Calculated properties

[r²SCAN on HSE06 geometries] hafnia (HfO2) (Pca21, #29), Ti–O complex (Ti_{Hf}–O_{i}), charge -1, spin 1/2, about C1 symmetry, nucleus: Hf with 8 O at 2.08 to 2.46 Å, 2.09 Å from the atom with the most spin (remark: this charge is never the stable one; the electron may be partly the host's own): net spin on the atom (in its Voronoi cell) = -0.011 electrons
[HISS] an O vacancy near the interface of amorphous La2O3 on amorphous HfO2, 5.2 Å into the amorphous HfO2 from interface 2, at a site bonded to 3 Hf (remark: one site in one model; not converged with the cell's size; the same calculation in HSE06 missed its lab check): effective correlation energy U (charge -1) = 0.24 eV
[r2SCAN meta-GGA] gallium antimonide (GaSb) (F-43m, #216), Zn_Ga at the Sb core of the 90° Shockley partial dislocation, Burgers vector 1/6⟨112⟩, line along ⟨110⟩, glide plane (111), core structure: glide set, with the double-period reconstruction, one defect per 17.3 Å of line: distance from Zn to its nearest atom (at the core, charge -1) = 2.62 Å, Löwdin charge of Zn (at the core, charge -1) = 1.15 e, distance of its best site from the core's centre (charge -1) = 0.6 Å, excess Voronoi volume of its best site in the clean core (charge -1) = 2.0 %
[RPBE on rescaled rev-vdW-DF2 geometries] tantalum replacing one titanium atom 0.6 Å below the C54 TiSi2(131) surface terminated by silicon and titanium, c > b > a cell setting (remark: the same calculation in rev-vdW-DF2 missed its lab check on pure metals): substitution energy (Ta taken from solid Ta, Ti returned to solid Ti) = 0.29 eV, segregation energy (from the like site 4.6 Å deep, negative if this site is favored) = 0.14 eV
[harmonic transition-state theory on rev-vdW-DF2] CH3CH(CH2)CH3 transfer from Al(CH3CH(CH2)CH3)3Cl* to RuCl3* forming Al(CH3CH(CH2)CH3)2Cl* and Ru(CH3CH(CH2)CH3)Cl3* on Al/Ru-terminated RuAl(110) (remark: this method missed its lab check on barriers): log10 of the forward rate constant in s⁻¹ (200 °C, per site at unit coverages) = 5.6, log10 of the forward rate constant in s⁻¹ (300 °C, per site at unit coverages) = 6.7, log10 of the forward rate constant in s⁻¹ (400 °C, per site at unit coverages) = 7.5, log10 of the backward rate constant in s⁻¹ (300 °C, per site at unit coverages) = -7.9
[RPBE on rescaled r²SCAN geometries] PtAl (P213, #198), free-standing (100) slab, 0.73 nm thick,, 6 atomic layers thick, Al/Pt termination on both sides, each cut 0.92 Å above the adjacent Al/Pt layer, ordered F adsorption on the top side at a coverage of 4.2 atoms/nm²: density of states at the Fermi level (per atom of the conductor) = 0.269 states/(eV atom)
[HSE06 on r²SCAN geometries] amorphous phase of In-Ga-Zn-O with 2:1:3 cation stoichiometry, In atom (bonded to 5 O; 3.70 Å from the defect) at interstitial H (charge -1; as H on metal; nearest metals Zn at 1.7 Å, Zn at 1.8 Å, Zn at 1.9 Å, Ga at 3.5 Å and In at 3.5 Å) (remark: such values missed their lab check, which had only other elements; a learned potential made the glass; usually not the lowest form at this charge; includes a lasting rearrangement of the glass): quadrupole coupling C_Q of ¹¹⁵In = 322 MHz
[r2SCAN meta-GGA] amorphous oxide of In and Zn in the atomic ratio 1:2, Zn atom (bonded to 3 O; to 4 O without the defect; 3.38 Å from the defect) at an O vacancy holding one H (charge -1; as H on metal; the missing O was bonded to 4 Zn; nearest metals Zn at 1.7 Å, Zn at 1.8 Å, Zn at 2.3 Å, Zn at 3.2 Å and Zn at 3.4 Å) (remark: such values missed their lab check; a learned potential made the glass; it may ionize in a larger cell; metals trap two of the electrons, and in HSE06 such forms are almost never as stable as charge +1; includes a lasting rearrangement of the glass): quadrupole coupling C_Q of ⁶⁷Zn = 45.1 MHz, field-gradient asymmetry η = 0.52
[HISS] S-substituted N dangling bond (two Ga and one Al back-bond) near the interface of SiO2 grown on the polar faces of Al0.25Ga0.75N, distance from interface 2 1.1 Å, within Al0.25Ga0.75N, (000-1) N-face in contact with SiO2 (remark: one site in one model; shallow levels aren't counted): stable charge across the gap of Al0.25Ga0.75N = 0.00 e
[HSE06 ΔSCF on r²SCAN geometries] beta-gallium(III) oxide, In–Mg complex (In_{Ga}–Mg_{Ga}), charge -1, on the Ga site with 6 O at 1.94 to 2.07 Å, atom: Mg with 6 O at 1.98 to 2.15 Å, part of the defect (remark: such values missed their lab check, which had only other elements; the frozen core may make Mg's shifts 10 to 20% too large): core-level Mg 2p binding-energy shift (relative to Mg on Ga's site at charge -1) = 0.01 eV
[r²SCAN ΔSCF on r²SCAN+rVV10 geometries] ZrO2(001) (monoclinic, clean surface), O atom (in ClMoO2; bonded to Mo, and to Zr of the surface; O-Mo 1.77 Å, O-surface Zr 2.20 Å) of reacted MoO2Cl2 (split into ClMoO2 (on O and Zr) and Cl (on Zr)), surface coverage 0.93 nm⁻² (remark: its lab check passed, but had no case like this; the surface is metastable, as it has a lower form; other products may be lower): core-level O 1s binding energy (from the vacuum level of the adsorbate-free surface, calibrated to one measured line) = 536.17 eV, core-level O 1s binding-energy shift (relative to the substrate's own line) = 0.49 eV, initial-state part of the O 1s shift (relative to the substrate's own line) = 0.78 eV, final-state (screening) part of the O 1s shift (relative to the substrate's own line) = -0.29 eV
[RPBE-D3//r²SCAN+rVV10] O2 on (2×2)-reconstructed InP(100) with one H per surface P dimer, non-dissociative adsorption, θ = 0.72 nm⁻² (remark: not checked against measurements; a bond of the surface opens): adsorption energy (negative if bound) = -1.07 eV
[rev-vdW-DF2] I-precovered Mo(110) (6.2 I per nm²) with adsorbed CH3OH, in-plane cell area 1.12 nm²: net Bader charge on the adsorbate = -0.05 e, work function change on adsorption = -0.27 eV, highest harmonic wavenumber of the adsorbate = 3301 cm-1
[transition-state theory on rev-vdW-DF2//r²SCAN+rVV10] Ru(10-10) with 6.5 Cl/nm² on the terrace, etch step *RuO2Cl + *Cl → RuO2Cl2(g) (the Ru is an adatom, and takes Cl from the terrace), surface area of 0.92 nm² per cell (remark: not checked against measurements; a higher saddle may lie on the way; its electronic state is in doubt; r2SCAN+rVV10's magnetism here may be an artefact; the products lie above the transition state; the saddle may be that of another motion): log10 of the rate constant of crossing the barrier in s⁻¹ (25 °C) = -0.3, log10 of the rate constant of crossing the barrier in s⁻¹ (250 °C) = 5.3, log10 of the rate constant of crossing the barrier in s⁻¹ (600 °C) = 8.2
[PBEsol at r²SCAN's lattice] 4H-silicon carbide, Sc–Si complex (Sc_{Si}–Si_{C}), 4H polytype, charge +3, Cs symmetry, local vibrational mode: the 2nd highest of 3, mostly of atoms other than the defect's Si, in a phonon gap (remark: its lab check passed, but had no case like this): harmonic wavenumber = 683 cm-1
[r2SCAN meta-GGA] diamond (carbon), B–Sn complex (B_{C}–Sn_{C}), charge +1, C3v symmetry, atom: the defect's B, with 3 C and 1 Sn as neighbours: single-atom (Einstein) wavenumber (stiffest axis, with all other atoms held) = 1003 cm-1, single-atom (Einstein) wavenumber (middle axis, with all other atoms held) = 986 cm-1, single-atom (Einstein) wavenumber (softest axis, with all other atoms held) = 898 cm-1
[ωB97X-D3(BJ)] gaseous MnCp(C2H4)(CO)2, name: dicarbonyl(cyclopentadienyl)(ethylene)manganese: zero-point energy = 4.337 eV
[TASK] O vacancy near the interface of amorphous Al2O3 on monolayer WSe2, distance to interface 1 = 4.1 Å, in a-Al2O3, Al coordination number 4 (remark: one site in one model; a metastable level in HSE06; the same calculation in HSE06 missed its lab check): transition level above valence band of monolayer WSe2 (+1/0) = 1.39 eV
[RPBE on r²SCAN geometries] Ta4N5 (I4/m, #87), Y interstitial migration (remark: not checked against measurements; a lower path may be missing): migration barrier (along [001]) = 4.64 eV, upper bound on the migration barrier (in all three dimensions) = 4.80 eV, solution energy at the highest saddle (against bulk Y) = 5.00 eV
[HSE06 on r²SCAN geometries] amorphous phase of In-Ga-Zn-O with 10:1:1 cation stoichiometry, O atom (bonded to 3 In; 2.61 Å from the defect) at an O vacancy (charge 0; the missing O was bonded to 4 In; nearest metals In at 1.5 Å, In at 1.9 Å, In at 2.4 Å, In at 2.6 Å and In at 3.7 Å) (remark: such values missed their lab check; a learned potential made the glass; includes a lasting rearrangement of the glass): quadrupole coupling C_Q of ¹⁷O = 4.66 MHz
[ωB97M-V/SMD//B3LYP-D4] first transition state in the aqueous cleavage of the Ge-Si bond of Ge(OH)3-SiH3 (a cluster model of SiGe) by F⁻ with NH4⁺, 3 further explicit waters, etchant at 1 mol/L, its parts already together, associative path; at this point: Ge-F forms: Ge-Si Wiberg bond order (bond to the leaving group) = 0.92, intrinsic atomic orbital charge on the central Ge = 1.33 e, intrinsic atomic orbital charge on the leaving Si = 0.43 e, Ge-F Wiberg bond order (forming bond) = 0.12
[r2SCAN meta-GGA] Mg at the Σ13 (510)[001] symmetric tilt grain boundary in fcc Al, substituting for Al in the grain-boundary plane, one solute per 1.22 nm² of GB area (remark: this method missed its lab check): segregation energy from a substitutional site in bulk Al (negative if bound) = -0.35 eV
[rev-vdW-DF2] α-cristobalite SiO2(101) with 4.9 single silanols per nm², band of the rock of CH3 bonded to C (mixed with the C-C stretch of CH3 bonded to C; 2 modes per cell) at the reacting site after the step O-H* + Ru(EtCp)(dmpd) → O-Ru(EtCp)* + Hdmpd (dmpd = 2,4-dimethylpentadienyl), 1.6 nm² cell (remark: not checked against measurements; the product may have lower forms): infrared intensity (per cell, field normal to the surface) = 1.4 km/mol
[rev-vdW-DF2] transition state for diffusion of F into the Si-terminated hexagonal MoSi2(10-11) surface, most weakly bound F adatom at a coverage of 5.6 atoms/nm² (4 per cell), the rest remaining adsorbed, between its most stable surface site and its most stable subsurface site within 2.15 Å of the surface (remark: rough, as the saddle is mainly a motion of other atoms; the saddle leads to a state with another adatom moved): vibrational frequency of F in the fixed host (lower of two modes across the path) = 361 cm⁻¹, vibrational frequency of F in the fixed host (higher of two modes across the path) = 506 cm⁻¹